Computed values

* NbW2S3Te2Se (#8): r2SCAN+D3(BJ)-ATM electronic density of states near the Fermi level (within about 0.4 eV) 0.328 states/eV per atom